{"compound": "InIr2La6", "space_group": "C2/m", "system": "193Ir Mössbauer spectrum", "method": "DFT-r2SCAN", "Ir quadrupole splitting [mm/s]": 4.65, "main component V_zz of the EFG tensor at Ir [×10²¹ V/m²]": 29.9, "electric field gradient asymmetry η at the iridium nucleus": 0.24}
{"compound": "BaNb2O6(010) [C222_1] on a Bi2Sn2O7(110) [Fd-3m] substrate", "method": "r²SCAN+rVV10 with HSE06 band edges", "band offset CBM(film) − CBM(substrate) [eV]": -0.05}
{"compound": "BaTi2O5 (barium dititanate)", "space_group": "Pnma", "system": "K atom occupying a Ba lattice site (K_Ba), in the growth that favours it most", "method": "r²SCAN with HSE06 band edges", "remark": "further charges may be stable", "ΔH_f (E_F = E_VBM + E_g/2) [eV]": 0.60}
{"compound": "AuPt4Zn10", "space_group": "R-3m", "method": "DFT-r2SCAN", "main component V_zz of the EFG tensor at Au [×10²¹ V/m²]": 7.14, "electric field gradient asymmetry η at the gold nucleus": 0.00, "magnitude of C_Q(Au) [MHz]": 94.4, "highest NQR transition frequency for Au [MHz]": 47.2}
{"compound": "a-Ti0.9Ga0.1O1.95/4H-SiC interface", "method": "r²SCAN with hybrid band edges", "remark": "a learned potential made the glass; this method failed a lab check: barrier for electrons", "conduction band offset (insulator minus the semiconductor) [eV]": -0.402}
{"compound": "diamond cubic silicon", "system": "Al interstitial (Al_i)", "method": "DFT-HSE06", "remark": "further charges may be stable", "zero-phonon energy for electron capture at a centre of charge +2 [eV]": 0.94, "E_rel (e⁻ capture at q = +2) [eV]": 0.03, "emission peak energy for radiative electron capture in charge state +2 [eV]": 0.91, "FWHM at room temperature of the luminescence from electron capture by a centre of charge +2 [eV]": 0.09}
{"compound": "cubic double perovskite strontium aluminum niobate", "system": "at 600 K", "method": "DFT-r2SCAN", "frequency at which the normalised accumulated lattice thermal conductivity reaches 50% [cm⁻¹]": 163, "frequency at which the normalised accumulated lattice thermal conductivity reaches 90% [cm⁻¹]": 401}
{"compound": "Cd2Mg2SeTe3", "space_group": "C2", "method": "r²SCAN+rVV10", "rms displacement of Te along the a axis at 298 K [Å]": 0.131, "rms displacement u_rms of Te along [010] at T = 298 K [Å]": 0.131, "u_rms,∥c(Te, 298 K) [Å]": 0.131, "rms displacement of Se along the a axis at 298 K [Å]": 0.123, "rms displacement u_rms of Se along [010] at T = 298 K [Å]": 0.128, "u_rms,∥c(Se, 298 K) [Å]": 0.129}
{"compound": "GeMg4Ru2Si", "space_group": "P-6m2", "method": "DFT-r2SCAN", "luminous transmittance T_lum for a 10 nm thin film [%]": 37}
{"compound": "tetragonal garnet calcium metagermanate", "system": "Cl atom occupying an O lattice site (Cl_O), site 16f at 0.07 0.33 0.03, in the growth that favours it most", "method": "r²SCAN with HSE06 band edges", "ΔH_f (E_F = E_VBM + E_g/2) [eV]": 1.15}
{"compound": "Ti2Rh2SbAs", "space_group": "Pm", "system": "C on As's site, site 1a at 0.25 0 0.24", "method": "DD-RSH-CAM", "ε(0/−) − E_v [eV]": 0.17}
{"compound": "Sc6Ir5Ag", "space_group": "Immm", "method": "DFT-r2SCAN", "main component V_zz of the EFG tensor at Ag [×10²¹ V/m²]": -0.46, "electric field gradient asymmetry η at the silver nucleus": 0.92}
{"compound": "LaSSe", "space_group": "P2_1/c", "method": "r²SCAN shifted to the HSE06 gap", "linear absorption coefficient (direct transitions, 589 nm) [per μm]": 27, "η_max of an ideal 0.5 μm thick solar cell (direct transitions only) [%]": 1.3}
{"compound": "Ba4Hf3O10", "space_group": "I4/mmm", "system": "H interstitial (H_i), in the growth that favours it most", "method": "r²SCAN with HSE06 band edges", "ΔH_f (E_F = E_VBM + E_g/2) [eV]": 0.83}
{"compound": "Sc3Se6Y", "space_group": "P2_1/m", "system": "Mn atom occupying a Sc lattice site (Mn_Sc), site 2e at 0.71 0.25 0.98, in the growth that favours it most", "method": "r²SCAN with HSE06 band edges", "ΔH_f (E_F = E_VBM + E_g/2) [eV]": 0.34}
{"compound": "Tl2IrBr2Cl4", "space_group": "C2/m", "system": "193Ir Mössbauer spectrum", "method": "r²SCAN+rVV10", "Ir quadrupole splitting [mm/s]": 0.36, "main component V_zz of the EFG tensor at Ir [×10²¹ V/m²]": 2.18, "electric field gradient asymmetry η at the iridium nucleus": 0.67}